Computed values

At the DFT-r2SCAN level, Ag2CuInS4 in I-4 shows a single-axis rms displacement u_rms (Ag, 0 K) of 0.051 Å, a single-axis rms displacement u_rms (Cu, 0 K) of 0.051 Å, a single-axis rms displacement u_rms (In, 0 K) of 0.045 Å and a single-axis rms displacement u_rms (S, 0 K) of 0.055 Å.

At the r²SCAN+rVV10 level, MgCd2Te3 in Cc shows a single-axis rms displacement u_rms (Mg, 0 K) of 0.064 Å, a single-axis rms displacement u_rms (Cd, 0 K) of 0.049 Å and a single-axis rms displacement u_rms (Te, 0 K) of 0.043 Å.

According to DFT-r2SCAN, LaNiIO6 in P312 has a single-axis rms displacement u_rms (La, 0 K) of 0.035 Å, a single-axis rms displacement u_rms (Ni, 0 K) of 0.040 Å, a single-axis rms displacement u_rms (I, 0 K) of 0.029 Å and a single-axis rms displacement u_rms (O, 0 K) of 0.057 Å.

At the DFT-r2SCAN level, SrGeS2 in Pm shows a single-axis rms displacement u_rms (Sr, 0 K) of 0.044 Å, a single-axis rms displacement u_rms (Ge, 0 K) of 0.047 Å and a single-axis rms displacement u_rms (S, 0 K) of 0.055 Å.

At the r²SCAN+U level, MnAsO4·H2O in C2/c shows a single-axis rms displacement u_rms (Mn, 0 K) of 0.040 Å, a single-axis rms displacement u_rms (H, 0 K) of 0.131 Å, a single-axis rms displacement u_rms (As, 0 K) of 0.035 Å and a single-axis rms displacement u_rms (O, 0 K) of 0.061 Å.

According to DFT-r2SCAN, CuCdAlS3 in Cm has a single-axis rms displacement u_rms (Cu, 0 K) of 0.055 Å, a single-axis rms displacement u_rms (Cd, 0 K) of 0.045 Å, a single-axis rms displacement u_rms (Al, 0 K) of 0.052 Å and a single-axis rms displacement u_rms (S, 0 K) of 0.051 Å.

At the DFT-r2SCAN level, CuGa2AsS2 in I-4m2 shows a single-axis rms displacement u_rms (Cu, 0 K) of 0.053 Å, a single-axis rms displacement u_rms (Ga, 0 K) of 0.043 Å, a single-axis rms displacement u_rms (As, 0 K) of 0.040 Å and a single-axis rms displacement u_rms (S, 0 K) of 0.049 Å.

According to r²SCAN+rVV10, NiP2S6 in C2 has a single-axis rms displacement u_rms (Ni, 0 K) of 0.042 Å, a single-axis rms displacement u_rms (P, 0 K) of 0.047 Å and a single-axis rms displacement u_rms (S, 0 K) of 0.055 Å.

At the r²SCAN+rVV10 level, magnesium tellurite molybdate in P21212 shows a single-axis rms displacement u_rms (Mg, 0 K) of 0.053 Å, a single-axis rms displacement u_rms (Mo, 0 K) of 0.036 Å, a single-axis rms displacement u_rms (Te, 0 K) of 0.033 Å and a single-axis rms displacement u_rms (O, 0 K) of 0.061 Å.

At the DFT-r2SCAN level, Sr2InGaS5 in Cmc21 shows a single-axis rms displacement u_rms (Sr, 0 K) of 0.046 Å, a single-axis rms displacement u_rms (In, 0 K) of 0.042 Å, a single-axis rms displacement u_rms (Ga, 0 K) of 0.044 Å and a single-axis rms displacement u_rms (S, 0 K) of 0.054 Å.

According to r²SCAN+rVV10, ordered Sn0.5Ge0.5Te in R3m has a single-axis rms displacement u_rms (Sn, 0 K) of 0.045 Å, a single-axis rms displacement u_rms (Ge, 0 K) of 0.050 Å and a single-axis rms displacement u_rms (Te, 0 K) of 0.043 Å.

At the r²SCAN+rVV10 level, TeOF2 in P21 shows a single-axis rms displacement u_rms (Te, 0 K) of 0.037 Å, a single-axis rms displacement u_rms (O, 0 K) of 0.061 Å and a single-axis rms displacement u_rms (F, 0 K) of 0.072 Å.